Simulation summary

Calculations on MnFeSi [Pnma] (ISPIN = 1) with r²SCAN yield a volume per atom of 11 Å³/atom.
With r²SCAN, we obtain for MgPdCu [P4mm] a volume per atom of 14 Å³/atom.